Calculated properties

PBE0 run on Al3InMg2O8 [C2/m] finished: calculated widest DOS gap near the Fermi level EF = 6.098 eV, calculated HOMO-LUMO energy gap ΔEHL = 6.098 eV
HSE06 hybrid DFT run on AlGa4InN3As3 [P3] (remark: doubtful: it includes the strain energy of another functional's geometry) finished: E_f = -0.26 eV atom⁻¹
PET-OMAD-S (machine-learned potential) run on Zn11PdLa [P-1], Hg_Zn center (next to 1 Pd and 9 Zn), 1/22 substitution finished: substitution energy E_sub = 0.21 eV
MACE-MPA-0 (machine-learned potential) run on BaSrO2 [P-6m2] finished: cell volume per atom = 19.6 Å^3/atom